{"formula": "pair of neutral O and Pt atoms in vacuum", "case": "lowest electronic state found, head-on collision, vs. center-of-mass energy", "xc": "scalar-relativistic r2SCAN", "remark": "not checked against measurements; lacks spin-orbit coupling, which matters here", "distance of closest approach (at 1 eV) [Å]": 1.362, "distance of closest approach (at 3 eV) [Å]": 1.324, "distance of closest approach (at 10 eV) [Å]": 1.231, "distance of closest approach (at 30 eV) [Å]": 1.089, "distance of closest approach (at 100 eV) [Å]": 0.884}
{"formula": "pair of neutral He and Au atoms in vacuum", "case": "lowest electronic state found, head-on collision, vs. center-of-mass energy", "xc": "scalar-relativistic r2SCAN", "remark": "not checked against measurements", "distance of closest approach (at 1 eV) [Å]": 1.708, "distance of closest approach (at 3 eV) [Å]": 1.408, "distance of closest approach (at 10 eV) [Å]": 1.139, "distance of closest approach (at 30 eV) [Å]": 0.911, "distance of closest approach (at 100 eV) [Å]": 0.672, "distance of closest approach (at 300 eV) [Å]": 0.4801}
{"formula": "pair of neutral Br and Os atoms in vacuum", "case": "lowest electronic state found, head-on collision, vs. center-of-mass energy", "xc": "scalar-relativistic Hartree-Fock", "remark": "not checked against measurements", "distance of closest approach (at 300 eV) [Å]": 0.930, "distance of closest approach (at 1000 eV) [Å]": 0.686, "distance of closest approach (at 3000 eV) [Å]": 0.507}
{"formula": "pair of neutral Se and I atoms in vacuum", "case": "lowest electronic state found, head-on collision, vs. center-of-mass energy", "xc": "scalar-relativistic Hartree-Fock", "remark": "not checked against measurements", "distance of closest approach (at 1 eV) [Å]": 2.089, "distance of closest approach (at 3 eV) [Å]": 1.964, "distance of closest approach (at 10 eV) [Å]": 1.753, "distance of closest approach (at 30 eV) [Å]": 1.507, "distance of closest approach (at 100 eV) [Å]": 1.199, "distance of closest approach (at 300 eV) [Å]": 0.928}
{"formula": "pair of neutral Te and Au atoms in vacuum", "case": "lowest electronic state found, head-on collision, vs. center-of-mass energy", "xc": "scalar-relativistic Hartree-Fock", "remark": "not checked against measurements", "distance of closest approach (at 1000 eV) [Å]": 0.773, "distance of closest approach (at 3000 eV) [Å]": 0.568}
{"formula": "pair of neutral As and In atoms in vacuum", "case": "lowest electronic state found, head-on collision, vs. center-of-mass energy", "xc": "scalar-relativistic ωB97M-V", "remark": "not checked against measurements", "distance of closest approach (at 1 eV) [Å]": 1.982, "distance of closest approach (at 3 eV) [Å]": 1.849, "distance of closest approach (at 10 eV) [Å]": 1.632, "distance of closest approach (at 30 eV) [Å]": 1.393, "distance of closest approach (at 100 eV) [Å]": 1.124, "distance of closest approach (at 300 eV) [Å]": 0.895}
{"formula": "pair of neutral Ar and Ag atoms in vacuum", "case": "lowest electronic state found, head-on collision, vs. center-of-mass energy", "xc": "scalar-relativistic CCSD(T)", "remark": "not checked against measurements", "distance of closest approach (at 1 eV) [Å]": 2.229, "distance of closest approach (at 3 eV) [Å]": 1.928, "distance of closest approach (at 10 eV) [Å]": 1.622, "distance of closest approach (at 30 eV) [Å]": 1.347, "distance of closest approach (at 100 eV) [Å]": 1.047, "distance of closest approach (at 300 eV) [Å]": 0.810}
{"formula": "an isolated pair of neutral Si and S atoms", "case": "lowest electronic state found, head-on collision, by centre-of-mass energy", "xc": "scalar-relativistic LDA", "remark": "not checked against measurements", "distance of closest approach (at 1000 eV) [Å]": 0.4144, "distance of closest approach (at 3000 eV) [Å]": 0.2502}
{"formula": "an isolated pair of neutral Sb and I atoms", "case": "lowest electronic state found, head-on collision, by centre-of-mass energy", "xc": "scalar-relativistic LDA", "remark": "not checked against measurements", "distance of closest approach (at 1 eV) [Å]": 2.071, "distance of closest approach (at 3 eV) [Å]": 1.990, "distance of closest approach (at 10 eV) [Å]": 1.817, "distance of closest approach (at 30 eV) [Å]": 1.580, "distance of closest approach (at 100 eV) [Å]": 1.273, "distance of closest approach (at 300 eV) [Å]": 1.008}
{"formula": "pair of neutral Ga and As atoms in vacuum", "case": "lowest electronic state found, head-on collision, vs. center-of-mass energy", "xc": "scalar-relativistic Hartree-Fock", "remark": "not checked against measurements", "distance of closest approach (at 1 eV) [Å]": 1.958, "distance of closest approach (at 3 eV) [Å]": 1.799, "distance of closest approach (at 10 eV) [Å]": 1.549, "distance of closest approach (at 30 eV) [Å]": 1.285, "distance of closest approach (at 100 eV) [Å]": 1.011, "distance of closest approach (at 300 eV) [Å]": 0.801}
{"formula": "pair of neutral V and Pb atoms in vacuum", "case": "lowest electronic state found, head-on collision, vs. center-of-mass energy", "xc": "scalar-relativistic CCSD(T)", "remark": "not checked against measurements; lacks spin-orbit coupling, which matters here", "distance of closest approach (at 1 eV) [Å]": 2.088, "distance of closest approach (at 3 eV) [Å]": 1.939, "distance of closest approach (at 30 eV) [Å]": 1.458, "distance of closest approach (at 100 eV) [Å]": 1.162}
{"formula": "pair of neutral S and In atoms in vacuum", "case": "lowest electronic state found, head-on collision, vs. center-of-mass energy", "xc": "scalar-relativistic LDA", "remark": "not checked against measurements", "distance of closest approach (at 1000 eV) [Å]": 0.565, "distance of closest approach (at 3000 eV) [Å]": 0.3835}
{"formula": "pair of neutral C and Ne atoms in vacuum", "case": "lowest electronic state found, head-on collision, vs. center-of-mass energy", "xc": "scalar-relativistic ωB97M-V", "remark": "not checked against measurements", "distance of closest approach (at 1000 eV) [Å]": 0.2439, "distance of closest approach (at 3000 eV) [Å]": 0.1331}
{"formula": "pair of neutral Zr and Mo atoms in vacuum", "case": "lowest electronic state found, head-on collision, vs. center-of-mass energy", "xc": "scalar-relativistic PBE0", "remark": "not checked against measurements", "distance of closest approach (at 1 eV) [Å]": 1.693, "distance of closest approach (at 3 eV) [Å]": 1.633, "distance of closest approach (at 10 eV) [Å]": 1.507, "distance of closest approach (at 30 eV) [Å]": 1.341, "distance of closest approach (at 100 eV) [Å]": 1.119, "distance of closest approach (at 300 eV) [Å]": 0.903}
{"formula": "an isolated pair of neutral O and F atoms", "case": "lowest electronic state found, head-on collision, by centre-of-mass energy", "xc": "scalar-relativistic CCSD(T)", "remark": "not checked against measurements", "distance of closest approach (at 3000 eV) [Å]": 0.1465}
{"formula": "pair of neutral Co and La atoms in vacuum", "case": "lowest electronic state found, head-on collision, vs. center-of-mass energy", "xc": "scalar-relativistic MP2", "remark": "not checked against measurements", "distance of closest approach (at 100 eV) [Å]": 1.053, "distance of closest approach (at 300 eV) [Å]": 0.852, "distance of closest approach (at 1000 eV) [Å]": 0.629, "distance of closest approach (at 3000 eV) [Å]": 0.4521}